ferroelectric LiNbO3 (space group R3c), Mn on Nb's site; DD-RSH-CAM (remark: less sure for a partly filled d or f shell; this method missed its lab check); (-1/-2) thermodynamic transition level above the valence band edge: 2.62 eV; (-1/-2) thermodynamic transition level below the conduction band edge: 3.57 eV; (-2/-3) thermodynamic transition level above the valence band edge: 3.60 eV; (-2/-3) thermodynamic transition level below the conduction band edge: 2.60 eV
trinickel aluminide (space group Pm-3m), bound P–vacancy pair, with the vacancy on the Al site,, P next to 12 Ni; PBEsol on rescaled r2SCAN geometries (remark: not checked against measurements; run without spin, though r2SCAN would give the crystal moments); binding energy Eb between the vacancy and the P interstitial (zero-point vibrations omitted, positive if binding is favourable): 3.90 eV; P–vacancy binding energy (relative to interstitial P, positive for attraction, with r2SCAN ZPE correction): 3.97 eV
amorphous oxide with a metal composition of In:Ga:Zn = 1:1:2, Zn atom (neighbours O at 1.90, 1.96 and 2.00 Å; H at 1.64 Å; nearest metal Zn at 2.70 Å; 1.64 Å from the defect) at an O vacancy with one H 3.1 Å away (charge -1; as H on metal; the missing O was bonded to 1 In, 1 Ga and 2 Zn; the metals nearest to the vacant site are In at 1.7 Å, In at 2.1 Å, Zn at 2.2 Å, Ga at 2.7 Å and Zn at 3.2 Å); LAK ΔSCF on r2SCAN geometries (remark: not checked against measurements; a learned potential made the glass; metals trap two of the electrons, and in HSE06 such forms are almost never as stable as charge +1; includes a lasting rearrangement of the glass; without the cell's charged background, about 0.2 eV higher per unit of positive charge); EB(Zn 2p) − ⟨EB(Zn 2p, defect-free film)⟩: -0.31 eV
initially bare Pd(111), after adsorbing 1.3 F per nm², reaction HF(g) → F(surface) + 1/2 H2(g), 0.79 nm² cell; rev-vdW-DF2//r2SCAN+rVV10 (remark: r2SCAN+rVV10 missed its lab check; its electronic state is in doubt; r2SCAN+rVV10's magnetism here may be an artefact); mean energy change of the reaction on going from zero to this coverage: 0.55 eV
reaction Cu(hfac)(vtms)(g) + 11/6 [AlH(CH3)2]3(g) → CuAl2(s) + AlH2(hfac)(g) + 5/2 Al(CH3)3(g) + vtms(g) + 7/2 CH4(g), hfac: hexafluoroacetylacetonate, vtms: vinyltrimethylsilane, SiC5H12; ωB97M-V with measured sublimation enthalpies and rev-vdW-DF2's formation energy of the solid (remark: this method missed its lab check); ΔHr at 298 K: -1.37 eV
amorphous gallium zinc oxide (1:2 Ga:Zn) with one O replaced by F, at an O site originally bonded to Zn at 1.95 Å, Zn at 1.97 Å, Zn at 2.00 Å, Zn at 2.02 Å; HSE06 hybrid DFT (remark: a learned potential made the glass; not checked against measurements; one site in one model; includes a lasting rearrangement of the glass); reaction energy ΔE for V_O (charge 0) + ½F2 → filled site (charge +1) with EF at the conduction band minimum (negative if favourable): -4.98 eV; reaction energy ΔE for V_O (charge +2) + ½F2 → filled site (charge +1) with EF at the conduction band minimum (negative if favourable): -5.45 eV
cassiterite (tin(IV) oxide), Au interstitial migration, path: the lowest for long-range travel along one line, charge +1; DFT (PBEsol) (remark: not checked against measurements); activation barrier for hopping: 0.22 eV; activation volume for migration (positive when the barrier increases with pressure): -3.0 Å³; ∂Em/∂ε_biax in the (001) plane, tensile strain positive: 68 meV/%; dE_m/dε (uniaxial stress ∥ [100], tensile ε > 0): 13 meV/%
the reaction HfCp2Cl2(g) + SiH3CH3(g) → HfSi(s) + 15/7 CpH(g) + 2/7 CH4(g) + 2 HCl(g); r2SCAN+rVV10//rev-vdW-DF2 (remark: this method missed its lab check, putting depositions too far uphill); ΔE_elec of reaction: 4.47 eV; reaction free energy ΔG(T = 200 °C, pi = 1 bar for each gas): 2.79 eV; reaction free energy ΔG(T = 300 °C, pi = 1 bar for each gas): 2.46 eV; reaction free energy ΔG(T = 400 °C, pi = 1 bar for each gas): 2.13 eV
clean Si(001)-2×1, band of the scissor of BH2 bonded to Si and Sn (one mode per cell) at the reacting site after the step BH3(g) → BH2* + H* (at the two atoms of one dimer (bare Si and bare Sn)), 2.4 nm² cell; DFT (PBEsol) (remark: the product may have lower forms); harmonic wavenumber: 1002 1/cm
SiH3 adsorbed on the Ni/Si-terminated (111) surface of NiSi precovered with 1.3 iPr-amd per nm², 1.54 nm² cell, iPr-amd: N,N'-diisopropylacetamidinate; r2SCAN+rVV10//rev-vdW-DF2 (remark: the same calculation in rev-vdW-DF2 missed its lab check on clean surfaces); energy of formation from SiH4(g) and H2(g): -0.86 eV
interstitial O near the interface of SiO2 with GaN of either polarity, 0.1 Å into the GaN from interface 1, the Ga face, (0001), of GaN against SiO2, bonded to 2 Si at charge 0, bonded to 2 Ga at charge -2; HSE06 hybrid DFT (remark: one site in one model; the defect moves or rebonds away from this site; this method missed its lab check); defect effective U parameter centered on charge state -1: 0.11 eV
superlattice of alternating (110) layers of rock-salt MgO and ZnO, 3 and 1 cation planes in turn, stress-free, space group Pmmm, pseudocubic axes a ≤ b; r2SCAN+rVV10 (remark: not checked against measurements); cell length a: 4.208 Å; cell parameter along the b axis: 4.208 Å; cell length c: 4.204 Å; volume per formula unit: 18.61 Å³; maximum angular distortion of the unit cell from 90°: 0.1 degrees
incoming H atom adsorbed on Mo(110) with 5.3 I per nm² already on the surface, 1.12 nm² cell; rev-vdW-DF2; closest H(ads)–Mo(surf) contact: 1.88 Å
zinc blende Si0.5Ge0.5, Y_{Si}, an ordered alloy, charge 0, spin 1/2, about Cs symmetry, nucleus: Y with 4 Ge at 2.73 to 2.82 Å and 1 Si at 3.33 Å, part of the defect, 2.82 Å from the atom with the most spin; r2SCAN on HSE06 geometries (remark: sensitive to the k-mesh); spin-up minus spin-down electron count in the atom's Voronoi cell: 0.080 electrons
AbC BcA parallel bilayer of CdI2-structured ZnCl2, sites lettered from the bottom, anions in capitals; DFT-LDA (remark: not checked against measurements); vacuum-aligned VBM (upper-side vacuum): -7.781 eV; conduction band edge Ec relative to the vacuum level on the upper side: -3.435 eV
β-Si3N4(0001) with 6.0 NH2 and 6.0 NH per nm², surface N atom (bonded to H and Si, and to Ta of the adsorbate; accepting an H bond from N, donating an H bond to N; level with the adsorbate-free surface's top heavy atom) beside the adsorbed product of the step N-Ta(NtBu)(NEt2)2* + NH3 → N-Ta(NtBu)(NH2)(NEt2)* + HNEt2 (earlier: Ta(NtBu)(NEt2)3 binds at N-H and loses NEt2 as HNEt2), coverage 0.67 per nm²; r2SCAN on r2SCAN+rVV10 geometries (remark: the product may have lower forms); net Bader charge of the nitrogen atom in the ground state: -1.78 e; net Bader charge of the core-ionized nitrogen atom, core-hole charge included: -1.47 e